At the LAK on r2SCAN geometries level, an O atom (bonded to 2 In and 2 Zn; 3.45 Å from the defect) at interstitial H (charge -1; as a hydroxyl; nearest metals Ga at 2.4 Å, Zn at 2.7 Å, Ga at 2.8 Å, Zn at 2.8 Å and Zn at 3.0 Å) in a-InGaZnO (In:Ga:Zn = 3:1:1) (remark: such values missed their lab check; a learned potential made the glass; it may ionize in a larger cell; metals trap two of the electrons, and in HSE06 such forms are almost never as stable as charge +1; includes a lasting rearrangement of the glass) shows a ¹⁷O quadrupole coupling constant (C_Q) of -1.43 MHz.
At the PBEsol + dilute-defect thermodynamics level, the nickel vacancy in Al3Ni intermetallic (space group No. 62) (remark: not checked against measurements) shows an E_f,eff (low T, stoichiometric composition) of 1.05 eV.
At the ωB97M-V/SMD//B3LYP-D4 level, the fourth intermediate in the aqueous cleavage of the Si-N bond of Si(NH2)2F-NHSiH3 (a cluster model of silicon nitride) by F⁻ (4 further explicit waters, etchant at 1 mol/L, associative path; at this point: adduct) shows a Wiberg index of the scissile Si–N bond to the leaving group of 0.39, an IAO charge on the central Si atom of 1.84 e, an IAO charge on the leaving N of -0.93 e and a WBI of the newly formed Si–O bond of 0.57.
At the harmonic transition-state theory on r2SCAN+rVV10//rev-vdW-DF2 level, the reaction SiBrCl3* → SiBrCl2* + Cl* on Si-terminated TaSi2(10-12) (remark: the same calculation in rev-vdW-DF2 missed its lab check on barriers) shows a log10 of the forward rate constant in s⁻¹ at 200 °C of 6.7, a log10 of the forward rate constant in s⁻¹ at 300 °C of 7.7, a log10 of the forward rate constant in s⁻¹ at 400 °C of 8.4, a base-10 logarithm of the per-site reverse rate constant in s⁻¹ at 300 °C and unit coverages of -2.3 and a log10 of the reaction probability per gas-surface collision at 300 °C of -5.3.